{"formula": "monoclinic Ge5Se6", "sg": "C2/m, #12", "xc": "r2SCAN", "mass density [g/cm^3]": 5.521, "average nearest-neighbor distance [Å]": 2.616, "lattice parameter along the a axis [Å]": 6.707, "b [Å]": 11.75, "lattice parameter c [Å]": 6.751, "interaxial angle β in the conventional cell [°]": 108.8}
{"formula": "trigonal In3AlN3P", "sg": "P3m1, #156", "xc": "r2SCAN", "mass density [g/cm^3]": 5.555, "average nearest-neighbor distance [Å]": 2.112, "lattice parameter along the a axis [Å]": 3.619, "lattice parameter c [Å]": 11.71, "mean bond length between the P site and its 4 nearest neighbours [Å]": 2.357}
{"formula": "orthorhombic In5GaP5As", "sg": "Pmm2, #25", "xc": "r2SCAN", "mass density [g/cm^3]": 4.794, "average nearest-neighbor distance [Å]": 2.525, "lattice parameter along the a axis [Å]": 4.140, "b [Å]": 4.140, "lattice parameter c [Å]": 17.65, "mean bond length between the As site and its 4 nearest neighbours [Å]": 2.609}
{"formula": "orthorhombic SrCaMgAsP", "sg": "Cmc2_1, #36", "xc": "r2SCAN", "mass density [g/cm^3]": 3.341, "average nearest-neighbor distance [Å]": 2.790, "lattice parameter along the a axis [Å]": 4.339, "b [Å]": 16.95, "lattice parameter c [Å]": 6.972, "mean bond length between the P site and its 8 nearest neighbours [Å]": 2.970}
{"formula": "tetragonal Ag5SnSb", "sg": "P4/mmm, #123", "xc": "r2SCAN", "mass density [g/cm^3]": 8.875, "average nearest-neighbor distance [Å]": 2.861, "lattice parameter along the a axis [Å]": 4.505, "lattice parameter c [Å]": 7.190, "average distance from the Ag site to its first coordination shell [Å]": 3.014}
{"formula": "tetragonal Sc6Ir3RuTl2", "sg": "I4mm, #107", "xc": "r2SCAN", "mass density [g/cm^3]": 10.01, "average nearest-neighbor distance [Å]": 2.829, "lattice parameter along the a axis [Å]": 4.512, "lattice parameter c [Å]": 22.10, "Ru–neighbour distance averaged over the 8 closest atoms [Å]": 2.765, "Ir–neighbour distance averaged over the 8 closest atoms [Å]": 2.785}
{"formula": "rhombohedral ZrTi2B6", "sg": "R-3m, #166", "xc": "r2SCAN", "mass density [g/cm^3]": 5.069, "average nearest-neighbor distance [Å]": 1.987, "lattice parameter along the a axis [Å]": 5.329, "lattice parameter c [Å]": 10.06, "mean bond length between the Zr site and its 12 nearest neighbours [Å]": 2.449}
{"formula": "hexagonal IrSi2", "sg": "P-62m, #189", "xc": "PBEsol", "mass density [g/cm^3]": 10.10, "average nearest-neighbor distance [Å]": 2.521, "lattice parameter along the a axis [Å]": 6.908, "lattice parameter c [Å]": 2.965, "average distance from the Si site to its first coordination shell [Å]": 2.728}
{"formula": "monoclinic CsHSe3", "sg": "P2_1, #4", "xc": "r2SCAN", "mass density [g/cm^3]": 3.853, "average nearest-neighbor distance [Å]": 2.177, "lattice parameter along the a axis [Å]": 5.177, "b [Å]": 8.745, "lattice parameter c [Å]": 7.261, "interaxial angle β in the conventional cell [°]": 103.5}
{"formula": "tetragonal Hf2SiAs3", "sg": "P-4m2, #115", "xc": "r2SCAN", "mass density [g/cm^3]": 9.319, "average nearest-neighbor distance [Å]": 2.696, "lattice parameter along the a axis [Å]": 3.645, "lattice parameter c [Å]": 8.180, "mean bond length between the Si site and its 8 nearest neighbours [Å]": 2.705}
{"formula": "tetragonal ZrAu5Sb", "sg": "P4/mmm, #123", "xc": "r2SCAN", "mass density [g/cm^3]": 13.87, "average nearest-neighbor distance [Å]": 2.913, "lattice parameter along the a axis [Å]": 4.218, "lattice parameter c [Å]": 8.059, "average distance from the Au site to its first coordination shell [Å]": 2.945}
{"formula": "orthorhombic ordered Cs0.6Li0.4Cl", "sg": "Imm2, #44", "xc": "r2SCAN", "mass density [g/cm^3]": 3.327, "average nearest-neighbor distance [Å]": 2.829, "lattice parameter along the a axis [Å]": 4.180, "b [Å]": 23.99, "lattice parameter c [Å]": 5.872, "average distance from the Cl site to its first coordination shell [Å]": 3.306}